Computed values

wurtzite CdSe, interstitial Mo (Mo_i) / DD-RSH-CAM / distance from the Mo atom to its nearest neighbour, Se (charge +3): 2.71 Å / distance from the Mo atom to its nearest neighbour, Se (charge +2): 2.74 Å / distance from the Mo atom to its nearest neighbour, Se (charge +1): 2.84 Å